First-principles data

When the (211) face of ordered Cs1.5Li0.5Ge2O5 (P-421m) is calculated with r²SCAN (remark: perhaps lowered by a distortion), the surface energy is 0.55 J/m².
We ran r²SCAN on the (10-11) surface of TiWC2 (R3m) and found that its surface energy is 3.10 J/m².
When the (12-30) surface of AgAu6Sc7O14 (P-1) is calculated with r²SCAN, the surface energy is 0.82 J/m².
We ran r²SCAN on the (110) surface of KBaRhMoO6 (F-43m) and found that its surface energy is 1.32 J/m².